DFT results

r²SCAN predicts that Ni3Fe (0001) [P6_3/mmc] (8.0 Å thin film) has a surface energy per unit area of 2.21 J/m2.
PBEsol gives SrIrCoO6 (11-20) [P312] (10.1 Å thin film) a density of states within about 0.2 eV of the Fermi energy of 0.427 states/eV per atom, an electron spin polarization in an energy window around E_F of -12.68 % and a maximum site-projected spin moment of 1.669 μB.
HISS gives Hf2Zr2N3 [P-1] a density of states within about 0.4 eV of the Fermi energy of 0.308 states/eV per atom.
AM05 gives the point defect Pb_Al in AgAlGeO4 [I-4] (1 of 5 replaced) (remark: doubtful: it includes the strain energy of another functional's geometry) an energy of substitution of 5.92 eV.